gaseous SbMe2(OiPr)⁺, doublet, cation of: isopropoxodimethylantimony
functional: ωB97X-D3(BJ)
Hirshfeld partial charge on antimony: 0.72 e
Hirshfeld partial charge on each Me ligand: 0.11 e
net charge on the O-i-Pr group from Hirshfeld population analysis: 0.04 e
Hirshfeld atomic spin population of antimony: 0.56
Hirshfeld spin population ρ<sub>spin</sub> of each coordinated methyl group: 0.13
isopropoxide Hirshfeld spin population: 0.18